DFT results

According to scalar-relativistic r2SCAN, the C + I system (two neutral atoms in free space) (best candidate found for the electronic ground state) has a HOMO energy at 0.5 Å of -2.93 eV, a HOMO energy at 0.6 Å of -2.57 eV, a HOMO energy at 0.7 Å of -2.01 eV, a HOMO energy at 0.8 Å of -2.70 eV, a HOMO energy at 0.9 Å of -3.94 eV and a HOMO energy at 1 Å of -3.92 eV. At the scalar-relativistic r2SCAN level, the Te + Re system (two neutral atoms in free space) (best candidate found for the electronic ground state) shows a HOMO energy at 0.4 Å of -5.44 eV, a HOMO energy at 0.45 Å of -5.26 eV, a HOMO energy at 0.5 Å of -5.72 eV, a HOMO energy at 0.6 Å of -3.55 eV, a HOMO energy at 0.7 Å of -2.47 eV and a HOMO energy at 0.8 Å of -3.07 eV. At the scalar-relativistic r2SCAN level, the Mn + Ba system (two neutral atoms in free space) (best candidate found for the electronic ground state) shows a HOMO energy at 0.7 Å of -2.51 eV, a HOMO energy at 0.8 Å of -4.21 eV, a HOMO energy at 0.9 Å of -3.27 eV, a HOMO energy at 1 Å of -3.41 eV, a HOMO energy at 1.1 Å of -4.45 eV and a HOMO energy at 1.2 Å of -4.33 eV. According to scalar-relativistic r2SCAN, the Mn + Ag system (two neutral atoms in free space) (best candidate found for the electronic ground state) has a HOMO energy at 1.2 Å of -3.61 eV, a HOMO energy at 1.3 Å of -4.03 eV, a HOMO energy at 1.4 Å of -3.88 eV, a HOMO energy at 1.5 Å of -3.63 eV, a HOMO energy at 1.6 Å of -3.80 eV and a HOMO energy at 1.8 Å of -3.95 eV. At the scalar-relativistic r2SCAN level, the Sr + Te system (two neutral atoms in free space) (best candidate found for the electronic ground state) shows a HOMO energy at 0.7 Å of -4.24 eV, a HOMO energy at 0.8 Å of -3.73 eV, a HOMO energy at 0.9 Å of -3.51 eV, a HOMO energy at 1 Å of -3.21 eV, a HOMO energy at 1.1 Å of -2.78 eV and a HOMO energy at 1.2 Å of -2.31 eV. At the scalar-relativistic r2SCAN level, the Na + Ta system (two neutral atoms in free space) (best candidate found for the electronic ground state) shows a HOMO energy at 1.2 Å of -3.02 eV, a HOMO energy at 1.3 Å of -3.45 eV, a HOMO energy at 1.4 Å of -3.47 eV, a HOMO energy at 1.5 Å of -3.38 eV, a HOMO energy at 1.6 Å of -3.33 eV and a HOMO energy at 1.8 Å of -3.24 eV. At the scalar-relativistic r2SCAN level, an isolated pair of neutral Pd and Sb atoms (lowest electronic state found) shows a HOMO energy at 0.8 Å of -5.13 eV, a HOMO energy at 0.9 Å of -6.05 eV, a HOMO energy at 1 Å of -6.17 eV, a HOMO energy at 1.1 Å of -5.26 eV, a HOMO energy at 1.2 Å of -4.54 eV and a HOMO energy at 1.3 Å of -5.00 eV. According to scalar-relativistic r2SCAN, the Cl + Cd system (two neutral atoms in free space) (best candidate found for the electronic ground state) has a HOMO energy at 0.7 Å of -3.48 eV, a HOMO energy at 0.8 Å of -3.41 eV, a HOMO energy at 0.9 Å of -3.58 eV, a HOMO energy at 1 Å of -3.70 eV, a HOMO energy at 1.1 Å of -3.81 eV and a HOMO energy at 1.2 Å of -3.94 eV. At the scalar-relativistic r2SCAN level, an isolated pair of neutral In and Te atoms (lowest electronic state found) shows a HOMO energy at 1.4 Å of -4.04 eV, a HOMO energy at 1.5 Å of -4.37 eV, a HOMO energy at 1.6 Å of -4.66 eV, a HOMO energy at 1.8 Å of -5.16 eV, a HOMO energy at 2 Å of -5.57 eV and a HOMO energy at 2.2 Å of -5.88 eV. At the scalar-relativistic r2SCAN level, an isolated pair of neutral Os and Au atoms (lowest electronic state found) shows a HOMO energy at 1.6 Å of -4.23 eV, a HOMO energy at 1.8 Å of -4.28 eV, a HOMO energy at 2 Å of -4.54 eV, a HOMO energy at 2.2 Å of -4.91 eV and a HOMO energy at 2.4 Å of -5.15 eV. According to scalar-relativistic r2SCAN, an isolated pair of neutral Fe and Hf atoms (lowest electronic state found) has a HOMO energy at 0.3 Å of -6.15 eV, a HOMO energy at 0.35 Å of -5.56 eV, a HOMO energy at 0.4 Å of -5.03 eV, a HOMO energy at 0.45 Å of -4.40 eV, a HOMO energy at 0.5 Å of -3.91 eV and a HOMO energy at 0.6 Å of -3.36 eV. According to scalar-relativistic r2SCAN, the Li + Cd system (two neutral atoms in free space) (best candidate found for the electronic ground state) has a HOMO energy at 0.1 Å of -5.53 eV, a HOMO energy at 0.125 Å of -5.48 eV, a HOMO energy at 0.15 Å of -5.47 eV, a HOMO energy at 0.2 Å of -5.41 eV, a HOMO energy at 0.25 Å of -4.70 eV and a HOMO energy at 0.3 Å of -4.38 eV.